With HSE06, we obtain for electrons in TbAuSn (P63mc) a Seebeck coefficient at 600 K (doping 1e+18 per cm³) of -20 μV/K, a Seebeck coefficient at 600 K (doping 1e+19 per cm³) of -20 μV/K, a Seebeck coefficient at 600 K (doping 1e+20 per cm³) of -25 μV/K and a Seebeck coefficient at 600 K (doping 1e+21 per cm³) of -41 μV/K.
Calculations on SrGd2O4 (Fd-3m) (temperature: 300 K) with r²SCAN yield a lattice thermal conductivity of 12 W/(m K), an isotopically pure lattice thermal conductivity of 12 W/(m K), a lattice thermal conductivity in 100 nm grains of 5.4 W/(m K), a lattice thermal diffusivity of 5.8 mm²/s, an isochoric heat capacity of 2.03 MJ/(m³ K) and a heat capacity weighted anharmonic linewidth percent of frequency of 2.0.
Calculations on Na2Cu3Ge4O12 (P-1) with r2SCAN and HSE06 yield a strongest infrared line of 739 cm-1, a strongest infrared line's intensity of 2279 km/mol, a total infrared intensity of 11108 km/mol and a highest polar longitudinal frequency of 916 cm-1.
Calculations on MgCd2O3 (Cc) with r²SCAN yield a refractive indices for light polarised (at θ = 29° from z and φ = 0° from x) of 2.105, a refractive indices for light polarised (along b) of 2.111 and a refractive indices for light polarised (at θ = 61° from z and φ = 180° from x) of 2.120.
Calculations on OsSbSe (P2_1/c) (temperature: 300 K) with r²SCAN yield a lattice thermal conductivity within one 100 nm grain (a) of 10 W/(m K), a lattice thermal conductivity within one 100 nm grain (b) of 9.4 W/(m K) and a lattice thermal conductivity within one 100 nm grain (c) of 10 W/(m K).
With r²SCAN, we obtain for Ba7Sn(BO3)6 (R-3) a strongest infrared line of 1296 cm-1, a strongest infrared line's intensity of 6426 km/mol, a total infrared intensity of 23581 km/mol and a highest polar longitudinal frequency of 1345 cm-1.
With r2SCAN and HSE06, we obtain for Na2CuF4 (P2_1/c) an electronic permittivity of 2.02, an ionic permittivity of 3.66, a refractive index of 1.42, a birefringence of 0.048, a reflectance below the gap of 0.030 and an electronic polarisability of 5.07 Å³ per formula unit.
Calculations on Y2CuGe4O12 (P-1) with r²SCAN yield an isochoric specific heat at 298 K of 0.481 J/(g K).
With r²SCAN, we obtain for CaWON2 (P1) a largest shear thickness coupling k2 of 32.1 %, a largest clamped film e31f of 4.05 C/m² and a largest harvesting figure of 30.2 GPa.
With r²SCAN, we obtain for PX-phase PbTiO3 (temperature: 300 K) a median speed (heat carriers along the worst direction) of 1.5 km/s and a median lifetime (heat carriers along the worst direction) of 14 ps.
Calculations on conduction-band electrons in Ba5ZrN4F2 (Amm2) with r2SCAN + spin-orbit coupling yield a Seebeck coefficient at 300 K (doping 1e+18 per cm³) of -443 μV/K, a Seebeck coefficient at 300 K (doping 1e+19 per cm³) of -250 μV/K, a Seebeck coefficient at 300 K (doping 1e+20 per cm³) of -92 μV/K and a Seebeck coefficient at 300 K (doping 1e+21 per cm³) of -24 μV/K.
Calculations on Sr3Al2Sn2 (Immm) with r²SCAN yield a superconducting temperature at other mu star (0.10) of 0.35 K and a superconducting temperature at other mu star (0.16) of 0.00 K.